[DFT (PBEsol)] TaNbC [No. 156], +1% uniaxial strain along [1-100]: mean transverse strain = -0.263 %
[DFT (PBEsol)] FeCoPd₂B₂ [No. 42]: net moment = 0.6 μB/atom
[MACE-MPA-0 (machine-learned potential)] CuCdC₂O₆ [No. 148]: energy of formation = -1.3 eV/atom
[DFT (PBE)] YNbPtZn [No. 6]: energy of formation = -0.4 eV/atom
[DFT (PBE)] Sn₂CGe [No. 115]: bulk modulus = 69 GPa
[DFT (PBE)] WSeTe [No. 6], +1% biaxial strain in the (001) plane: calculated band gap = 0.0 eV
[SevenNet-l3i5 (machine-learned potential)] Zr2Ti3N5 [C2/m]: lowest optical phonon at the zone centre (negative if imaginary) = 139.8 cm⁻¹
[PET-MAD-S 1.6 (machine-learned potential)] antiperovskite Sr3SnO [Pm-3m], -3% uniaxial strain along [110], other dimensions held: energy relative to the unstrained cell = 8.140 meV/atom, uniaxial stress, positive in tension = -3.260 GPa
[DFT (PBEsol)] CsSn₂AsBr₂ [No. 187]: shear modulus (Hill average) = 12.30 GPa, Young's modulus (Hill average) = 32.53 GPa, elastic constant C11 = 37.31 GPa, elastic constant C12 = 22.59 GPa, elastic constant C13 = 25.27 GPa, elastic constant C33 = 63.52 GPa
[PW91] rhombohedral Sb [R-3m], +0.75% biaxial strain in the (0001) plane (remark: doubtful): density of states within about 0.2 eV of the Fermi level = 0.078 states/eV per atom
[GFN1-xTB (tight binding)] WSSe [No. 164], +3% shear strain between [1-100] and [11-20]: energy relative to the unstrained cell = 4.131 meV/atom, shear stress = 2.456 GPa
[AM05] LiWO₂ [No. 166]: density of states within about 0.2 eV of the Fermi level = 0.216 states/eV per atom, mean Fermi velocity = 7.396 10⁵ m/s
[DFT (PBE)] NaCl-type scandium arsenide, -1% biaxial strain in the (001) plane: density of states within about 0.2 eV of the Fermi level = 0.135 states/eV per atom, energy relative to the unstrained cell = 2.944 meV/atom, mean in-plane stress, positive in tension = -2.277 GPa
[RPBE] beta-nickel monoaluminide: bulk modulus = 146 GPa; vs expt.: bulk modulus = 166 GPa
[PET-OMat-S (machine-learned potential)] AlScFe2O6 [R3]: shear modulus (Hill average) = 90.56 GPa, Young's modulus (Hill average) = 234.2 GPa, elastic constant C11 = 330.0 GPa, elastic constant C12 = 147.1 GPa, elastic constant C13 = 116.9 GPa, elastic constant C33 = 285.1 GPa
[AM05] LiMgGa₂Ge₂ [No. 156]: volume = 18 Å³/atom
[DFT (PBEsol)] IrCo₂NiAl₄ [No. 25]: energy of formation = -0.7 eV/atom
[rigid-ion Morse (force field)] MgZn₅O₆ [No. 156], +1% biaxial strain in the (0001) plane: volume = 12 Å³/atom
[PET-OMat-S (machine-learned potential)] CoAgAlAs [No. 6], -0.75% biaxial strain in the (001) plane: volume = 16 Å³/atom
[MACE-MPA-0 (machine-learned potential)] In₅GaAs₆ [No. 115], at 1.5 GPa: lowest optical phonon at the zone centre (negative if imaginary) = 39.06 cm⁻¹
[DFT-LDA] BiSbSe2Te, sheet, +1.5% biaxial strain in its plane: ionization energy = 5.9 eV
[GW (G0W0 from PBE)] Al2PSb [P3m1], -3% uniaxial strain along [11-20], other dimensions held: calculated smallest direct gap = 0.966 eV
[PBE+D3(BJ)] ordered In₂S₁.₅Se₁.₅ [No. 10]: lattice constant a = 6.720 Å, lattice constant b = 3.879 Å, lattice constant c = 9.173 Å, density = 5.502 g/cm³, mean distance to the nearest neighbour = 2.616 Å, β of the conventional cell = 90.31 °
[MACE-MPA-0 (machine-learned potential)] Ru3Fe3S8 [R-3m]: volume = 16 Å³/atom